Calculated properties

Formula & Symmetry & System & Method & Result \\
\hline
Pb₇Sn₃ & C2/m & (001) in-plane biaxial strain of +1% & r²SCAN & electronic density of states near the Fermi level (within about 0.2 eV) 0.481 states/eV per atom; total energy per atom referenced to zero strain 1.345 meV/atom; average in-plane stress (σxx + σyy)/2 (tensile > 0) 0.744 GPa \\
Sc₂AsTe & R-3m & - & r²SCAN & electronic density of states near the Fermi level (within about 0.2 eV) 0.462 states/eV per atom; ⟨vF⟩ 4.711 10⁵ m/s \\